Calculated properties

rev-vdW-DF2//r²SCAN+rVV10 run on Si2Cl6 adsorbed on an α-cristobalite SiO2(101) slab carrying 4.9 Si-CH3 per nm², not dissociated, surface concentration 0.61E14 cm-2 (remark: not checked against measurements) finished: ΔE_ads (negative means binding) = -0.37 eV